Rh_6 supported on α-cristobalite SiO2(101) with Si-CH3 groups at a coverage of 4.9 nm⁻², most stable structure that is 3D or stands on the surface / r2SCAN+rVV10 / minimum intra-cluster Rh-Rh bond length: 2.48 angstrom / shortest distance to a surface H atom: 1.95 angstrom / Bader net charge on the supported cluster (positive = electron-deficient): 0.11 e / net Hirshfeld spin moment of the cluster: 5.8 μ_B / binding energy of the cluster to the surface, relative to the free cluster in the same frozen geometry (positive if bound): 1.70 eV